Computed values

Crystal; Space group; Case; Functional; Remark; Fermi-level DOS per atom [states/(eV atom)]
dicobalt silicide (Co2Si); Pnma; randomly distributed Si_Co substitutional defects, 18% of Co sites or 12.0 defects per 100 total sites, initial magnetic moments parallel; LDA on PBEsol geometries; "any ferromagnetism of this host is weak, and may not be real; a cell changed shape, which a film might not allow"; 0.69
gold dialuminide (AuAl2); Fm-3m; unsupported nanowire of diameter 1.16 nm with its axis along [110], made, Al16Au9 per period, 25 atoms in total; PBEsol + non-self-consistent spin-orbit coupling on rescaled r2SCAN geometries; -; 0.397